{"compound": "diamond-cubic Ge", "space_group": "#227", "system": "Cr_Ge defect, at the measured lattice, charge 0, spin 1, about Td symmetry, nucleus: Ge with 4 Ge at 2.45 Å, 7.97 Å from the atom with the most spin, mean of 12 alike", "method": "DD-PBE0 on HSE06 geometries", "remark": "may be spin-contaminated; the isotropic part lacks core polarization", "⁷³Ge isotropic HF parameter a [MHz]": 0.76, "uniaxial part (A∥ − A_iso)/2 of the Ge-73 hyperfine tensor [MHz]": 0.20}